First-principles data

Formula & Space group & System & Functional & Remark & Result \\
\hline
wurtzite CdS & No. 186 & sheared by +2.25% between the [11$\bar{2}$0] and [0001] axes & PBE+D3(BJ) & - & softest optical mode frequency at q = 0 (negative if unstable) 36.59 cm⁻¹ \\
C$_2$NbPb & No. 164 & - & DFT-PBE & - & DOS near E$_F$ (about ±0.2 eV) 0.358 states/eV per atom \\
ClH$_2$Li$_2$P & No. 6 & - & optB88-vdW & doubtful & DOS near E$_F$ (about ±0.2 eV) 0.056 states/eV per atom \\
NiPtV & No. 47 & - & DFT-PBEsol & - & a 2.656 Å; unit-cell parameter b 3.591 Å; cell length c 7.968 Å; ρ 13.31 g/cm^3; average nearest-neighbor distance ⟨d$_{NN}$⟩ 2.539 Å; minimum first-shell distance around Ni 2.436 Å \\
ordered HgS$_{0.25}$Se$_{0.75}$ & No. 156 & +2.4% biaxial strain parallel to (0001), zero out-of-plane strain & DFT-PBEsol & - & E$_{strain}$ 11.23 meV/atom; half-trace of the in-plane stress tensor (compression negative) 2.569 GPa \\
BiS$_3$Sb & - & two-dimensional structure & DFT-PBE & - & average nearest-neighbor distance ⟨d$_{NN}$⟩ 2.729 Å; out-of-plane distance between the outermost atoms 6.599 Å; a 3.987 Å; unit-cell parameter b 6.914 Å; mean first-shell distance at the S site 2.834 Å \\
S$_2$TeZn$_3$ & No. 156 & +1% isotropic strain within the (0001) plane & PET-OMAD-S (machine-learned potential) & - & E$_{strain}$ 1.730 meV/atom; half-trace of the in-plane stress tensor (compression negative) 1.240 GPa \\
rock-salt NSc & No. 225 & - & rev-vdW-DF2 & - & DOS near E$_F$ (about ±0.2 eV) 0.022 states/eV per atom \\
N$_2$OSiTi & No. 9 & - & DFT-PBEsol & - & mean Ti-site bond distance (CN = 4) 1.884 Å \\
Cd3Mn2Te5 & R-3m & +2.25% uniaxial strain along [11-20] & DFT-PBEsol & not the ground state & magnetic moment per atom 0.90 μ_B/atom \\
Cl$_2$Cs$_2$F$_4$Si & No. 139 & +1% biaxial strain parallel to (110), zero out-of-plane strain & DFT (r2SCAN) & - & orientationally averaged effective hole mass (harmonic average) 2.416 m_e; E$_{strain}$ -0.083 meV/atom; half-trace of the in-plane stress tensor (compression negative) 0.287 GPa \\
ordered InAs$_{0.5}$Sb$_{0.5}$ & No. 156 & at 1.5 gigapascals & DFT-PBEsol & - & softest optical mode frequency at q = 0 (negative if unstable) 28.43 cm⁻¹ \\